Simulation summary

MnUF6 [P21/m] by r²SCAN+U (remark: the magnetic order is undecided) => net magnetization 0.0 μ_B/atom
LuYCl$_6$ [P2$_1$/c] by r²SCAN+rVV10 => density 3.58 g/cm^3, energy of cohesion 4.73 eV per atom
Ca$_2$CdAs$_2$ [Cmc2$_1$] by HSE06 => net magnetization 0.0 μ_B/atom
Li$_5$Cr$_3$O$_8$ [P4$_3$2$_1$2] by r²SCAN+U => volume 8 Å3/atom
CdFeF$_6$ [P$\bar{1}$], element: Li by r²SCAN+U => average Li binding energy at interstitial sites 6.28 eV per atom, mean lithium intercalation potential 6.28 V, volumetric swelling on lithium uptake 6.7 %, lithium uptake in atoms per formula unit 1, energy above the convex hull of competing phases when fully loaded with lithium 29 meV per atom
SnTaS$_2$ [P6$_3$/mmc] by HSEsol => calculated electronic band gap 0.0 eV; vs observed: band gap = 0 eV (a metal, no gap)
Ca$_7$NbSi$_2$N$_9$ [P2$_1$/m] by r2SCAN => volume 14 Å3/atom
BaS$_2$ [C2/c] by r²SCAN+rVV10 => ΔH$_f$ -1.7 eV per atom
Mg5Co2O7 [C2/m] by r²SCAN+U => volume 9 Å3/atom
Sc2Zr3Si4 [P21/c] by r2SCAN => volume 18 Å3/atom
Cs$_2$AuBrCl$_6$ [C2/m] by r²SCAN+rVV10 => shear modulus μ 4 GPa, Young modulus 11 GPa
BeGeP$_2$ [Pna2$_1$] by HSE06 => calculated direct gap E$_g$^dir 1.78 eV